Computed values

At the r2SCAN+rVV10 level, the reaction Si-CH3 + NH3 → Si-NH2 + CH4 of one molecule with one Si-CH3 bond in amorphous hydrogenated silicon carbonitride (a-SiCN:H) containing 39 at.% hydrogen (Si36N22C28H54 model) (at one 1.87 Å bond picked as typical, with the attacked Si bonded to 2 N and 2 C, and the leaving C to 3 H and 1 Si at angles of 107°, 111° and 115° to the bond, in the product) (remark: the glass is a bond-switching model) shows an atoms-in-molecules (AIM) charge on the Si undergoing attack of 2.99 e and a QTAIM charge of the molecule's N atom of -1.64 e. At the r2SCAN+rVV10 level, the reaction Si-Si + NH3 → Si-NH2 + H-Si of one molecule with one Si-Si bond in hydrogenated amorphous silicon carbide (SiC:H) with 42% H (modelled as Si40C44H60) (at one 2.31 Å bond picked as typical, with the attacked Si bonded to 1 H, 2 C and 1 Si, and the leaving Si to 2 C and 2 Si at angles of 103°, 113° and 114° to the bond, at the transition state) (remark: the glass is a bond-switching model; other bonds change too) shows an atoms-in-molecules (AIM) charge on the Si undergoing attack of 2.74 e, a Bader charge on the leaving Si atom of 1.62 e, a QTAIM charge of the molecule's N atom of -1.37 e and a net Bader charge on the transferring H of -0.45 e.